TASK gives a Ga DB (Sb_2O back-bonded) near Al₂O₃/GaSb(001) with Ga termination (0.0 Å deep in GaSb, from interface 1 at its cation-terminated top (001) face bordering Al₂O₃) (remark: one site in one model; the same calculation in HSE06 failed its lab check on Si and SiC) a transition level above valence band of GaSb (+1/-1) of 0.35 eV.